compound	symmetry	theory	result	lab value
MnPd6Ge	P4/mmm, No. 123	DFT-r2SCAN	unscreened plasma energy of the conduction electrons 4.40 eV; lowest principal unscreened plasma frequency 4.20 eV; Q_LSP (−ε′/ε″) at 633 nm 0.01; solar absorptance of an opaque sample 37 %; visible light transmittance of a 10 nm film 17 %; hyperbolic window width 0.00 eV	-
Zr6C3O2N	C2/m, No. 12	DFT-r2SCAN	absorption cross section per unit volume of a small sphere in water from 400 to 700 nm 38 μm²/μm³; absorption cross section per unit volume of a small sphere in water from 700 to 1350 nm 4.1 μm²/μm³	-
NdRhIn	P-62m, No. 189	DFT-r2SCAN	shear modulus of elasticity 31.0 GPa; E-modulus 84.1 GPa; lateral contraction ratio ν 0.36; crystallographic density Dx 8.95 g/cm³; incompressibility K 98.4 GPa; universal elastic anisotropy (AU) 0.46	density 9.1 g/cm³ (Fe2P type)
BaAu2In3	C2/m, No. 12	DFT-r2SCAN	formation energy -0.57 eV atom⁻¹	-